Computed values

## CoZn [P4/nmm]
DFT-r2SCAN results
width of the hyperbolic frequency range: 0.00 eV
mean imaginary dielectric constant ε₂ due to interband transitions at wavelengths of 800 to 2500 nm: 26